Simulation summary

When iridium aluminum fluoride (IrAlF6) [R-3, no. 148] is calculated with B1WC, the calculated largest energy gap near the Fermi level is 4.005 eV and the calculated HOMO-LUMO gap is 4.005 eV.